- OH adsorbed on bare rutile TiO2(110), coverage 0.87 per nm², intact: r2SCAN+rVV10 (remark: a self-trapped state could be lower; the gap nearly closes, so it's sensitive to the cell and method; a bond of the surface opens) net Bader charge on the adsorbate -0.47 e, vacuum level shift on adsorption 0.22 eV, magnitude of the adsorbate's Hirshfeld spin moment 0.00 μB
- MoN adsorbed on Mo(111): rev-vdW-DF2 net Bader charge on the adsorbate -0.84 e, work function change on adsorption (one adsorbate per 1.2 nm²) 0.10 eV, highest harmonic wavenumber of the adsorbate 589 cm-1
- Ni(CH2CHCH2)Cp adsorbed on Al/Ni-terminated NiAl(110) precovered with 3.2 I per nm², cell cross-section 0.94 nm^2: rev-vdW-DF2 net Bader charge on the adsorbate 0.01 e, work function change on adsorption -0.45 eV, highest harmonic wavenumber of the adsorbate 3143 cm-1
- iPrOH adsorbed on a free monolayer of h-BN, adsorbed as the whole molecule, 0.74 per square nanometre: r2SCAN+rVV10 net Bader charge on the adsorbate 0.00 e, vacuum level shift on adsorption -0.27 eV
- Ta(NtBu)(NEt2)3 adsorbed on amorphous HfO2 with 6.7 OH per nm², adsorbed as the whole molecule, 0.42 per square nanometre: r2SCAN+rVV10 (remark: one small patch, and a learned potential made the glass; at best metastable, as a reacted form is lower in r2SCAN+rVV10) net Bader charge on the adsorbate 0.03 e, vacuum level shift on adsorption -0.08 eV
- SiHMe3 adsorbed on Si0.5Ge0.5(100)-(2×1), with one H on each dimer atom, adsorbed as the whole molecule, 0.82 per square nanometre: r2SCAN+rVV10 (remark: one random arrangement of the alloy) net Bader charge on the adsorbate -0.01 e, vacuum level shift on adsorption -0.17 eV
- CH₄ adsorbed on low-cristobalite SiO₂(101) with a surface Si–CH₃ density of 4.9 nm⁻², adsorbed as the whole molecule, 0.61 per square nanometre: r2SCAN+rVV10 net Bader charge on the adsorbate 0.00 e, vacuum level shift on adsorption 0.00 eV
- atomic F adsorbed on bare α-Al₂O₃(0001), surface concentration 0.73E14 cm-2: r2SCAN+rVV10 (remark: the gap nearly closes, so it's sensitive to the cell and method) net Bader charge on the adsorbate -0.88 e, vacuum level shift on adsorption 0.60 eV, magnitude of the adsorbate's Hirshfeld spin moment 0.01 μB
- atomic F adsorbed on AlN(0001), with three F for every four top Al atoms, coverage 1.00 per nm²: r2SCAN+rVV10 (remark: the slab has an unscreened polarization field; a bond of the surface opens) net Bader charge on the adsorbate -0.92 e, vacuum level shift on adsorption -0.20 eV, magnitude of the adsorbate's Hirshfeld spin moment 0.01 μB
- Ru(EtCp)2 adsorbed on Ru(0001) precovered with 0.6 (EtCp) per nm², cell cross-section 1.59 nm^2: rev-vdW-DF2 net Bader charge on the adsorbate -0.04 e, work function change on adsorption -0.77 eV, highest harmonic wavenumber of the adsorbate 3147 cm-1
- dimethylaluminium chloride adsorbed on adsorbate-free GaSb(110), adsorbed as the whole molecule, 0.63 per square nanometre: r2SCAN+rVV10 net Bader charge on the adsorbate -0.02 e, vacuum level shift on adsorption 0.04 eV
- HfCp2 adsorbed on Si-terminated HfSi(210) (axes b < c < a): rev-vdW-DF2 net Bader charge on the adsorbate 0.35 e, work function change on adsorption (one adsorbate per 2.14 nm²) -0.75 eV, highest harmonic wavenumber of the adsorbate 3162 cm-1
- CH₂F₂ on the bare (010) surface of orthorhombic NiSi (Pnma, b the shortest lattice parameter), adsorbed as the whole molecule, 0.89 per square nanometre: r2SCAN+rVV10 (remark: the thin slab distorts; the surface is metastable, as it has a lower form; at best metastable, as a reacted form is lower in r2SCAN+rVV10) net Bader charge on the adsorbate -0.05 e, work function change on adsorption -0.52 eV
- dicobalt hexacarbonyl tert-butylacetylene adsorbed on bare MgO(100), coverage 0.71 per nm², intact: r2SCAN+rVV10 net Bader charge on the adsorbate -0.16 e, vacuum level shift on adsorption -0.02 eV
- Mo((CH3)3CN)2(HN(CH3)2)(NH2) adsorbed on Mo/N-terminated β-Mo2N(001): rev-vdW-DF2 (remark: the program warned about an electronic state) net Bader charge on the adsorbate -0.90 e, work function change on adsorption (one adsorbate per 1.62 nm²) -1.29 eV, highest harmonic wavenumber of the adsorbate 3406 cm-1
- Co(0001) with adsorbed cyclo-CH₂CH₂CH₂CH₂CH: rev-vdW-DF2 net Bader charge on the adsorbate -0.30 e, work function change on adsorption (one adsorbate per 0.85 nm²) -1.21 eV, highest harmonic wavenumber of the adsorbate 2997 cm-1